a-SiO₂/a-InGaZnO₄ stack, O atom (bonded to 1 H at 0.99 Å, 1 Ga at 1.89 Å, 1 In at 2.15 Å and 1 Zn at 2.27 Å; bonded to the added H; 1.4 Å into the amorphous InGaZnO4 from the interface) at an O vacancy with added 2 H (charge +2; 1.0 Å into the amorphous SiO2 from the interface) in a stack
functional: PBEsol ΔSCF on HSE06 geometries
remark: atoms' shifts narrowly missed their lab check; one small model of the interface; includes a wider rearrangement of the stack
core-level O 1s binding-energy shift (relative to the mean line inside the amorphous InGaZnO4 without the defect): 1.63 eV
initial-state part of the O 1s shift (relative to the mean line inside the amorphous InGaZnO4 without the defect): 0.77 eV
final-state (screening) part of the O 1s shift (relative to the mean line inside the amorphous InGaZnO4 without the defect): 0.86 eV